| Crystal | Case | Method | Remark | log10 diffusion coefficient (cm²/s) of the defect with charge +1 at T = 100 °C | log10 diffusion coefficient (cm²/s) of the defect with charge +1 at T = 200 °C | log10 diffusion coefficient (cm²/s) of the defect with charge +1 at T = 300 °C | log10 diffusion coefficient (cm²/s) of the defect with charge +1 at T = 400 °C |
|---|---|---|---|---|---|---|---|
| amorphous indium gallium oxide (In:Ga = 1:2 in atomic ratio) with interstitial hydrogen | 180-atom sample no. 8 | HSE06 + transition-state theory with r²SCAN prefactors | a learned potential made the glass; the activation energy is too high, to judge by measurements | -23.4 | -18.7 | -15.6 | -13.3 |